Computed values

According to DFT (r2SCAN), VSi5C6 (#115) (remark: doubtful: it includes the strain energy of another functional's geometry) has a heat of formation of -0.22 eV per atom.